Simulation summary

crystal  symmetry  case  method  result
PtCu  P4mm  -4.5% uniaxial strain along [100]  PET-OMAD-S (machine-learned potential)  ΔE vs. the undeformed cell 22.88 meV per atom; applied uniaxial stress (σ > 0 for tension) -13.79 GPa
Pb₂GaSbO₆  P4/mmm  biaxial ε_∥ = +2%, (100) plane  r²SCAN+rVV10  ΔE vs. the undeformed cell 9.522 meV per atom; average of the two in-plane principal stresses (tension taken as positive) 5.906 GPa